{"formula": "Al5N3O3", "sg": "Pmm2", "case": "F substituting for O (2-fold site), 1 in 12", "xc": "GGA-PBEsol", "theoretical largest eigenvalue gap in the neighborhood of the Fermi level [eV]": 3.514, "theoretical ε(lowest unoccupied) − ε(highest occupied) [eV]": 0.000}
{"formula": "A15 V3Si", "sg": "Pm-3n", "case": "Be substituting for Si, 1 in 8", "xc": "r²SCAN", "lattice parameter along the a axis [Å]": 4.674, "average bond length at the dopant site (12 nearest neighbors) [Å]": 2.602, "relative change in volume per atom [%]": -0.535}
{"formula": "monoclinic Mo4Pd3Pt5", "sg": "C2", "xc": "rMS-RPBEl", "remark": "doubtful: it includes the strain energy of another functional's geometry", "E_f [eV per atom]": -0.33}
{"formula": "tetragonal La2MnRh3Sb4", "sg": "P-4m2", "xc": "rev-vdW-DF2", "DOS within ~0.4 eV of E_F [states/eV per atom]": 0.598, "spin polarisation near the Fermi level [%]": -5.22, "maximum local spin moment [μ_B]": 3.256}
{"formula": "rhombohedral Al2As5Ga4P", "sg": "R3", "case": "selenium substituting for arsenic (site 2 of 3), substituted fraction x = 1/20", "xc": "r²SCAN", "lattice parameter along the a axis [Å]": 6.900, "c lattice constant [Å]": 19.65, "average bond length at the dopant site (4 nearest neighbors) [Å]": 2.561, "relative change in volume per atom [%]": 0.631}
{"formula": "tetragonal CaO4W", "sg": "I4_1/a", "case": "ruthenium substituting for calcium, doped with 10% ruthenium", "xc": "PBEsol+DMFT", "maximum PM-phase persistent d-shell moment [μ_B]": 3.704, "largest equal-time local magnetic moment of any d shell [μ_B]": 3.744}
{"formula": "rhombohedral MoNb2Se10Ta2", "sg": "R3m", "case": "neutral selenium vacancy defect (site 8 of 10), 45-atom supercell", "xc": "rVV10", "DOS within ~0.4 eV of E_F [states/eV per atom]": 0.574}
{"formula": "orthorhombic AgS2SeTa", "sg": "Cmcm", "xc": "GGA-PBEsol", "cell volume per atom [A^3/atom]": 19.3}